Within DFT (PBEsol), a (11-20) slab of hexagonal TiTaSi2 (titanium tantalum silicide) (space group P-6m2) (8.7 Å thin film) is found to have a work function φ of 3.58 eV.